Simulation summary

| crystal | symmetry | case | method | calculated lowest direct bandgap [eV] |
|---|---|---|---|---|
| Cd2HfTiO6 | R3 | +2% biaxial strain in the (0001) plane, other dimensions held | RPBE | 2.437 |
| Pb3ZrSn2O9 | Pmm2 | -0.5% biaxial strain in the (001) plane | HSE06@PBE | 3.380 |
| K2TaNbO6 | No. 160 | (11-20)-plane biaxial strain: -4.5%, cell clamped out of plane | PBE0@PBE | 4.506 |
| Ga2AlP2As | No. 156 | ε_[1-100] = +2%, uniaxial | GW (G0W0@PBE) | 2.149 |